Simulation summary

formula & symmetry & system & method & result \\
\hline
(010) monoclinic barium pernitride surface & C2/c & 6.5 Å thick & PET-OMAD-S (machine-learned potential) & surface energy γ 0.56 J m-2 \\
HfZr4C2N3 & Cm & B substituting for C (site 1 of 2), 1 in 6 & PBEsol & a 5.640 Å; cell length b 3.258 Å; length of lattice vector c 13.40 Å; average distance from the dopant site to its 6 nearest neighbors 2.339 Å; volume change per atom 0.781 % \\
trigonal ordered Sn$_{0.5}$Ge$_{0.25}$Si$_{0.25}$ & P3m1 & Vac$_\text{Ge}^{×}$ defect (next to 4 Si), 32-atom supercell, referenced to the pure elements & rev-vdW-DF2 & formation enthalpy 1.46 eV \\
monoclinic ordered Ga$_{1.5}$Al$_{0.5}$S$_3$ & Cm & - & PBE & a 15.59 Å; cell length b 3.672 Å; length of lattice vector c 7.093 Å; D$_{calc}$ 3.597 g cm⁻³; average nearest-neighbor distance 2.340 Å; β (conventional cell) 103.0 deg \\